First-principles data

With hybrid DFT (HSE06), we obtain for Ga on As's site in zinc-blende GaAs in F-43m (charge -1, spin 1/2, about C3v symmetry, nucleus: As with 4 Ga at 2.45 to 2.46 Å, 8.09 Å from the atom with the most spin, mean of 3 alike) an eQV_zz/h at the ⁷⁵As nucleus of 2.96 MHz, a ηQ of 0.60, an atomic spin population (Voronoi partitioning) of 0.015 electrons, a PAW-sphere s spin population of the atom of 0.001 electrons and a p-orbital spin population in the atom's PAW sphere of 0.008 electrons.
With PBEsol on rescaled r2SCAN geometries (VASP), we obtain for P_N at the ISF on the (111) plane in AlN in F-43m (charge 0, relative to its site in the bulk) (remark: not checked against measurements) a site energy E_site in hexagonal (ABA) stacking at a distance of 0.3 Å from the central plane of the fault in the anion-face direction of 0.210 eV, a relative energy of the site with local hexagonal stacking 2.2 Å from the fault midplane on the cation-face side of 0.122 eV and a site energy ΔE in a cubic stacking environment, 4.7 Å from the centre of the planar defect towards the cation-terminated face of -0.043 eV.
With r2SCAN on HSE06 geometries, we obtain for Fe substituting for Zr (Fe(Zr)) in m-O₂Zr (charge +1, spin 5/2, about C1 symmetry, nucleus: O with 1 Fe at 1.80 Å and 2 Zr at 2.17 to 2.21 Å, 1.8 Å from the atom with the most spin) a nuclear quadrupole coupling constant of ¹⁷O of -4.19 MHz and an atomic spin population (Voronoi partitioning) of 0.178 electrons.
With r2SCAN ΔSCF on r2SCAN+rVV10 geometries, we obtain for a Br atom (bonded to H, and to 2 Mo of the surface) of intact adsorbed HBr on bare Mo(110) (coverage 0.89 per nm²) (remark: not checked against measurements; at best metastable, as a reacted form is lower) a BE(Br 3d5/2) + Φ(adsorbate-free surface) − BE(Br 3d5/2, Br bonded to H in HBr gas) of -1.72 eV, a ΔBE_initial(Br 3d5/2) vs. Br bonded to H in HBr(g), with Φ of the adsorbate-free surface added of 2.28 eV and a final-state term of ΔBE(Br 3d5/2) vs. Br bonded to H in gas-phase HBr, after adding the work function Φ of the adsorbate-free surface of -4.00 eV.
With optB88-vdW//rev-vdW-DF2, we obtain for an atomic F overlayer on Si-terminated PtSi(011), with axes b < a < c (1.58 nm² cell) (remark: not checked against measurements) a mean formation energy per adsorbate at 0.6 per nm², against F₂(g) of -4.54 eV, a mean formation energy per adsorbate at 2.5 per nm², against F₂(g) of -4.55 eV and a mean formation energy per adsorbate at 5.1 per nm², against F₂(g) of -4.55 eV.
With hybrid DFT (HSE06), we obtain for Ti substituting for Zn (Ti(Zn)) in TeZn in F-43m (remark: this method missed its lab check) an upper limit of the stable charge-state range of 1 e and a lowest stable charge state of 0.00 e.
With r2SCAN-D4//ωB97X-D3(BJ), we obtain for the gas-phase abstraction Ru(PhEt)(chd) + CH3 → Ru(cyclo[CH2CHCHCHCHCH])(PhEt) + CH4 (PhEt: ethylbenzene, chd: 1,3-cyclohexadiene) (remark: the same calculation in ωB97M-V missed its lab check on transition metals' reaction enthalpies) an enthalpy change of the reaction at 298 K of -75.5 kJ mol⁻¹.
Calculations on ion-pair production in the gas phase (e + SOBr → SBr⁺ + O⁻ + e) with r2SCAN-D4//ωB97X-D3(BJ) (remark: not checked against measurements) yield a thermodynamic threshold (T = 0 K) of 12.66 eV.